cyclic CH2CH2CH2CH2CH2 adsorbed on Al-terminated Al3Ti(110) | rev-vdW-DF2 (remark: this method missed its lab check) | adsorption energy (negative if bound) -0.39 eV | formation energy (against CH4(g) and H2(g)) 3.07 eV
amorphous In-Zn-O with In:Zn = 5:1, In atom (bonded to 4 O; 3.02 Å from the defect) at an O vacancy (charge +2; the missing O was bonded to 3 In and 1 Zn; nearest metals Zn at 2.5 Å, In at 2.6 Å, In at 2.7 Å, In at 2.7 Å and In at 3.0 Å) | r²SCAN (remark: such values missed their lab check, which had only other elements; a learned potential made the glass) | quadrupole coupling C_Q of ¹¹⁵In 290 MHz | field-gradient asymmetry η 0.57
AlN(0001), with NH2 on three in four of the top Al atoms and NH3 on the rest, carrying the product of N-H* + MoCl5 → N-MoCl4* + HCl, reaction MoCl4* + H2 → MoHCl3* + HCl, 1.00 nm² cell | r2SCAN+rVV10 (remark: the polar slab has an unscreened field; the precursor's own reaction is doubtful) | length of the new Mo-H bond in the product 1.71 Å
amorphous oxide with a metal composition of In:Ga:Zn = 3:1:1, O atom (bonded to 2 In and 2 Ga; 2.44 Å from the defect) at an O vacancy holding two H (charge 0; as two H on metals; the missing O was bonded to 1 In and 3 Zn; nearest metals Zn at 1.9 Å, Zn at 2.1 Å, In at 2.1 Å, Zn at 2.8 Å and Zn at 3.3 Å) | r²SCAN (remark: such values missed their lab check; a learned potential made the glass) | quadrupole coupling C_Q of ¹⁷O 2.62 MHz | field-gradient asymmetry η 0.35